Simulation summary

r2SCAN+rVV10 run on Au₂BaSe₄Sn [I222] finished: nearest neighbours (Au–Se) = 2.45 Å, nearest neighbours (Sn–Se) = 2.56 Å, nearest neighbours (Ba–Se) = 3.39 Å
DFT-r2SCAN run on AcK₃Nb₂O₈ [P-3m1] finished: nearest neighbours (Nb–O) = 1.79 Å, nearest neighbours (K–O) = 2.46 Å, nearest neighbours (Ac–O) = 2.47 Å
DFT-r2SCAN run on Au₄Cu₃Ni₂ [C2/m] finished: nearest neighbours (Ni–Cu) = 2.57 Å, nearest neighbours (Cu–Au) = 2.59 Å, nearest neighbours (Ni–Au) = 2.62 Å
DFT-r2SCAN run on YSc4Se5 [Immm] finished: nearest neighbours (Sc–Se) = 2.72 Å, nearest neighbours (Y–Se) = 2.77 Å
DFT-r2SCAN run on LiH [Fm-3m] finished: nearest neighbours (Li–H) = 2.00 Å
DFT-r2SCAN run on In₄Y₅Zn [P4/mmm] finished: nearest neighbours (Y–Zn) = 3.07 Å, nearest neighbours (Y–In) = 3.24 Å
DFT-r2SCAN run on AgGeInO₄ [I-4] finished: nearest neighbours (Ge–O) = 1.75 Å, nearest neighbours (In–O) = 2.05 Å, nearest neighbours (Ag–O) = 2.38 Å
DFT-r2SCAN run on ordered Sr₀.₇Ca₀.₃ [C2/m] finished: nearest neighbours (Ca–Ca) = 3.93 Å, nearest neighbours (Sr–Ca) = 4.01 Å, nearest neighbours (Sr–Sr) = 4.06 Å